Calculated properties

compound	space group	system	method	remark	defect formation energy [eV]
cubic Cu3AsS4	P-43m	neutral copper monovacancy (V_{Cu}), relative to the pure elements, supercell of 32 atoms	PBEsol	-	0.9
tetragonal ScAgTe2	P-421m	neutral silver monovacancy (V_{Ag}), relative to the pure elements, supercell of 32 atoms	SevenNet-l3i5 (machine-learned potential)	-	0.1
rhombohedral Ba2PdCuAl6	R-3m	neutral antisite aluminum on the copper sublattice (Al_{Cu}), relative to the pure elements, supercell of 40 atoms	LDA	doubtful: it includes the strain energy of another functional's geometry	0.0
monoclinic Ca3Pd7Ag2	C2/m	neutral silver monovacancy (V_{Ag}), relative to the pure elements, supercell of 36 atoms	HSE06	doubtful: it includes the strain energy of another functional's geometry	0.7
rhombohedral HgZn2S3	R3	neutral mercury monovacancy (V_{Hg}) (site 2 of 2), relative to the pure elements, supercell of 24 atoms	r²SCAN	-	2.9
cubic CrFe4Rh	F-43m	neutral antisite chromium on the iron sublattice (Cr_{Fe}), relative to the pure elements, supercell of 24 atoms	PET-OMat-S (machine-learned potential)	-	0.2
monoclinic Sc2Pd5Au5	C2/m	neutral gold monovacancy (V_{Au}) (next to 2 Au, 8 Pd and 2 Sc), relative to the pure elements, supercell of 36 atoms	WC	doubtful: it includes the strain energy of another functional's geometry	1.9
monoclinic LaBrI2	P21/m	neutral iodine monovacancy (V_{I}) (site 2 of 2), relative to the pure elements, supercell of 32 atoms	r²SCAN	-	3.1
rhombohedral RbAlSbH	R3m	neutral rubidium monovacancy (V_{Rb}), relative to the pure elements, supercell of 32 atoms	PBEsol	-	2.3
Fe4Pt3Pd	P4/mmm	neutral H interstitial, 32-atom cell, from the pure elements	PET-OMat-S (machine-learned potential)	-	0.2
monoclinic Ni6AlTe2	Cm	neutral native tellurium interstitial (Te_{i}), relative to the pure elements, supercell of 36 atoms	r²SCAN	-	2.7
rhombohedral Hf2BTe	R-3m	neutral tellurium monovacancy (V_{Te}), relative to the pure elements, supercell of 28 atoms	r2SCAN+SOC	doubtful: it includes the strain energy of another functional's geometry	2.5